DFT results

crystal, space group, system, functional, remark, substitution energy [eV]
zirconium cobalt antimonide (Zr5CoSb3), "P63/mcm, No. 193", "Ir at the Co position (Ir(Co)), 1-in-4 replacement", r2SCAN meta-GGA, -, -1.01
hafnium iridium silicide (Hf2IrSi2), "C2/m, No. 12", "Zn at the Si position (Zn(Si)), 1-in-12 replacement", MACE-MPA-0 (machine-learned potential), -, 1.06
intermetallic RhIrAl4, "P4/mmm, No. 123", "Ru at the Rh position (Ru(Rh)), 1-in-4 replacement", vdW-DF2, doubtful: it includes the strain energy of another functional's geometry, 0.25
2H-WTe2, "P63/mmc, No. 194", "Ge at the Te position (Ge(Te)), 1-in-16 replacement", r2SCAN+rVV10, -, 1.79